Computed values

1. hexagonal ordered InSe₀.₅S₀.₅ (space group P6̄m2, #187): HSE06@PBE calculated Eg^dir 1.164 eV
2. cubic perovskite potassium magnesium fluoride: HSE06@PBE calculated Eg^dir 9.857 eV
3. monoclinic Al1 As3 In2 (space group Cc, #9), (010) in-plane biaxial strain of +2%, no out-of-plane cell relaxation: TASK calculated Eg^dir 1.259 eV
4. YGa3Al2N6 (space group P3m1): DFT (PBEsol) calculated Eg^dir 2.128 eV
5. tetragonal Ba1 O6 Sr1 Zr2 (space group P4/mmm, #123), keeping the SrPbZr₂O₆ lattice: mBJ calculated Eg^dir 4.605 eV
6. rhombohedral scandium aluminate (space group R3c, #161), keeping the GaAlO₃ lattice: GW (G₀W₀@PBE) calculated Eg^dir 7.708 eV
7. rhombohedral C4 Fe3 Ru1 (space group R3, #146), [112̄0]–[11̄00] shear strain: +2.25%: DFT (PBEsol) calculated Eg^dir 0.461 eV
8. In2ClI (space group Amm2): WC calculated Eg^dir 1.169 eV
9. monoclinic Al2 B3 Sb5 (space group C2, #5): DFT (PBE) calculated Eg^dir 1.288 eV
10. YScIn2N4 (space group Cm): DFT (PBEsol) calculated Eg^dir 1.189 eV
11. anatase (titanium dioxide): mBJ calculated Eg^dir 3.555 eV [observed: smallest direct gap 3.5 eV (anatase)]
12. tetragonal ordered Zr₀.₅Ti₀.₅S₂ (space group P4/nbm, #125): DFT (PBEsol) calculated Eg^dir 0.231 eV
13. 1T-hafnium disulfide (space group P3̄m1, #164): DFT-LDA calculated Eg^dir 1.570 eV
14. trigonal germanium nitride (space group P31c, #159), (0001) in-plane biaxial strain of +4.5%, no out-of-plane cell relaxation: DFT (PBE) calculated Eg^dir 1.193 eV
15. cubic Ca1 Cd1 Co4 O8 (space group F4̄3m, #216): DFT (PBEsol) calculated Eg^dir 0.551 eV
16. wurtzite aluminum antimonide, -2.25% [0001] uniaxial strain, lateral dimensions fixed: GW (G₀W₀@PBE) calculated Eg^dir 1.410 eV [observed: unstrained AlSb (F-43m): smallest direct gap 2.2 eV (Gamma-point gap)]